Calculated properties

r²SCAN+rVV10 run on Rh(111) with 1.0 F per nm² on its terrace, etch step *Rh + *F → RhF(g) (the Rh is an adatom, and takes F from the terrace), 0.99 nm² cell (remark: r2SCAN+rVV10's magnetism here may be an artefact; the saddle may be that of another motion) finished: rhodium-fluorine distance in the transition-state geometry, for the bond that forms = 3.40 angstrom, Rh–F distance at the saddle point, shorter of two bonds broken by the reaction = 2.79 angstrom, Rh-F distance at the transition state, a bond that the reaction breaks, longer of two = 2.92 angstrom, lower bound on the imaginary frequency of the first-order saddle point = 89 cm⁻¹